{"compound": "In3GaAs4", "space_group": "P-43m", "method": "PBE+D3", "volume [Å³/atom]": 27.7}
{"compound": "CsCl-type ZnSc", "method": "PBEsol", "density of states within about 0.2 eV of the Fermi level [states/eV per atom]": 0.948, "mean Fermi velocity [10⁵ m/s]": 3.493}
{"compound": "Si6Ge5Sn", "space_group": "P3m1", "method": "rev-vdW-DF2", "remark": "doubtful: it includes the strain energy of another functional's geometry", "formation energy [eV/atom]": 0.08}
{"compound": "MgY2H8", "system": "sheet", "method": "LDA", "remark": "without LO-TO splitting", "highest zone-center phonon frequency [cm-1]": 1755}